DFT-r2SCAN gives Na2BiInSe4 (P2/m, monoclinic) an E_f of -0.9 eV per atom.